Calculated properties

At the DD-PBE0 on HSE06 geometries level, Pt in an interstitial position (Pt_i) in silicon (charge +1, spin 1/2, about C2h symmetry, nucleus: Si with 4 Si at 2.32 to 2.60 Å and 1 Pt at 2.41 Å, 2.6 Å from the atom with the most spin, mean of 4 alike) (remark: probably depends on the cell's size; the isotropic part lacks core polarization) shows a Fermi-contact hyperfine coupling a for silicon-29 of 1.20 MHz and a silicon-29 dipolar hyperfine coupling constant (A∥ − A_iso)/2 of -2.82 MHz.